Computed values

monoclinic ZrO2 in P21/c, Ni on Zr's site, net spin 1 μB at charge -1 and 2 μB at charge -2
functional: HISS
remark: the host also self-traps holes; such values missed their lab check
vertical emission energy if radiative (hole capture at charge -2): 0.48 eV
vertical photoionization energy (hole release from charge -1): 3.06 eV

monoclinic HfO2 in P21/c, W on Hf's site next to a vacancy of Hf, net spin 1 μB at charge +1 and 0 μB at charge 0, in a metastable form at charge 0
functional: HISS
remark: one charge is never the lowest (negative U); the host also self-traps holes; such values missed their lab check
vertical emission energy if radiative (hole capture at charge 0): 0.65 eV
vertical photoionization energy (hole release from charge +1): 4.06 eV

diamond cubic Si, Ir substitutional, spin state with total moment 0 μB for defect charge +1 and 1 μB for defect charge 0
functional: HISS
remark: such values missed their lab check
vertical emission energy if radiative (electron capture at charge +1): 0.54 eV
vertical photoionization energy (electron release from charge 0): 0.88 eV
vertical emission energy if radiative (hole capture at charge 0): 0.54 eV
vertical photoionization energy (hole release from charge +1): 0.88 eV

hexagonal La2O3 in #164, N substitutional on O, net spin moment: 0 μB for charge +1, 1 μB for charge 0, metastable defect configuration for charge +1
functional: HSE
remark: one charge is never the lowest (negative U); a lower electronic state was found; such energies were too low in their lab check
vertical emission energy if radiative (electron capture at charge +1): 4.37 eV

alpha-quartz SiO2 in #154, defect pair of a F substitutional on O and a Sn substitutional on Si, net spin moment: 0 μB for charge +1, 1 μB for charge 0, metastable defect configuration for charge +1
functional: DD-r²SCAN
remark: it has rearranged away from the named sites; such values missed their lab check
vertical emission energy if radiative (electron capture at charge +1): 2.72 eV
vertical photoionization energy (electron release from charge 0): 7.28 eV
vertical emission energy if radiative (hole capture at charge 0): 3.30 eV
vertical photoionization energy (hole release from charge +1): 7.86 eV

zircon (ZrSiO4), N substitutional on O, spin state with total moment 0 μB for defect charge +1 and 1 μB for defect charge 0
functional: HSE
remark: one charge is never the lowest (negative U); the same atoms are lower as another defect; a lower electronic state was found; such energies were too low in their lab check
vertical emission energy if radiative (electron capture at charge +1): 0.40 eV
vertical photoionization energy (hole release from charge +1): 6.06 eV

CuAu-type In0.5Ga0.5As, Ag substitutional on Ga, spin state with total moment 0 μB for defect charge 0 and 1 μB for defect charge -1
functional: HSE
remark: the spin is unsure; such energies were too low in their lab check
vertical emission energy if radiative (electron capture at charge 0): 0.45 eV
vertical photoionization energy (electron release from charge -1): 0.55 eV
vertical emission energy if radiative (hole capture at charge -1): 0.08 eV
vertical photoionization energy (hole release from charge 0): 0.18 eV

w-AlN, defect pair of a S substitutional on N and a vacant Al site, spin state with total moment 3 μB for defect charge +1 and 2 μB for defect charge 0
functional: HSE
remark: the spin is unsure; such energies were too low in their lab check
vertical emission energy if radiative (electron capture at charge +1): 3.31 eV
vertical photoionization energy (electron release from charge 0): 4.80 eV
vertical emission energy if radiative (hole capture at charge 0): 0.80 eV
vertical photoionization energy (hole release from charge +1): 2.29 eV

zinc-blende GaAs in #216, F substitutional on As, spin state with total moment 1 μB for defect charge +1 and 0 μB for defect charge 0
functional: HSE
remark: one charge is never the lowest (negative U); it has rearranged away from the named sites; such energies were too low in their lab check
vertical emission energy if radiative (electron capture at charge +1): 0.21 eV
vertical photoionization energy (hole release from charge +1): 1.14 eV

diamond-cubic Ge, defect pair of an Al substitutional and a S substitutional, spin state with total moment 0 μB for defect charge +1 and 1 μB for defect charge 0
functional: HSE
remark: depends on the cell's size; such energies were too low in their lab check
vertical emission energy if radiative (electron capture at charge +1): 0.21 eV
vertical photoionization energy (electron release from charge 0): 0.29 eV
vertical emission energy if radiative (hole capture at charge 0): 0.50 eV
vertical photoionization energy (hole release from charge +1): 0.58 eV

cassiterite (SnO2), Ru substitutional on Sn, spin state with total moment 3 μB for defect charge +1 and 2 μB for defect charge 0
functional: DD-r²SCAN
remark: such values missed their lab check
vertical emission energy if radiative (electron capture at charge +1): 1.37 eV
vertical photoionization energy (electron release from charge 0): 2.81 eV
vertical emission energy if radiative (hole capture at charge 0): 1.18 eV
vertical photoionization energy (hole release from charge +1): 2.62 eV

β-Si3N4, defect pair of an Al substitutional on Si and a vacant N site, N site surrounded by 3 Si atoms averaging 1.73 Å away, m_tot(q = 0) = 0 μB, m_tot(q = -1) = 1 μB
functional: HSE
remark: such energies were too low in their lab check
vertical emission energy if radiative (electron capture at charge 0): 1.05 eV
vertical photoionization energy (electron release from charge -1): 3.25 eV
vertical emission energy if radiative (hole capture at charge -1): 2.51 eV
vertical photoionization energy (hole release from charge 0): 4.72 eV

B1 MgO, Co substitutional on Mg, net spin moment: 2 μB for charge +1, 3 μB for charge 0, metastable defect configuration for charge +1
functional: DD-r²SCAN
remark: a lower electronic state was found; such values missed their lab check
vertical emission energy if radiative (electron capture at charge +1): 5.01 eV
vertical photoionization energy (electron release from charge 0): 8.06 eV
vertical emission energy if radiative (hole capture at charge 0): 0.57 eV
vertical photoionization energy (hole release from charge +1): 3.61 eV

bixbyite In2O3 in #206, Os substitutional on In, In site with O coordination number 6 and average bond distance 2.18 Å, supercell moment 2 μB for charge +3, 3 μB for charge +2, metastable atomic arrangement for charge +3
functional: DD-r²SCAN
remark: such values missed their lab check
vertical emission energy if radiative (electron capture at charge +3): 2.02 eV

4H-SiC in P63mc, P on Si's site next to a vacancy of Si, on the hexagonal site of Si and the quasi-cubic site of Si, net spin 3 μB at charge 0 and 2 μB at charge -1, in a metastable form at charge 0
functional: HSE
remark: such energies were too low in their lab check
vertical emission energy if radiative (electron capture at charge 0): 1.17 eV
vertical photoionization energy (electron release from charge -1): 1.74 eV
vertical emission energy if radiative (hole capture at charge -1): 1.40 eV
vertical photoionization energy (hole release from charge 0): 1.97 eV

anatase TiO2 in #141, Cu substitutional on Ti, spin state with total moment 2 μB for defect charge -1 and 1 μB for defect charge -2
functional: DD-r²SCAN
remark: the host also self-traps holes; such values missed their lab check
vertical emission energy if radiative (hole capture at charge -2): 0.87 eV
vertical photoionization energy (hole release from charge -1): 2.91 eV